First-principles data

Within r²SCAN+rVV10, CuGaTeSe (010) (space group Cc, No. 9) is found to have a surface energy per unit area of 0.5 J m⁻².

Within DFT-r2SCAN, intermetallic RuRh₃Al₄ (110) (space group Im-3m, No. 229) is found to have a surface energy per unit area of 2.3 J m⁻².

The (2-1-13) facet of calcium tantalum nitride (Ca₆Ta₇N₁₄) (space group R-3, No. 148) was studied in DFT-PBEsol, where its surface energy per unit area equals 1.3 J m⁻².

The (01-18) surface of VW4 (space group R-3m) was studied in DFT-r2SCAN, where its surface energy per unit area equals 3.7 J m⁻².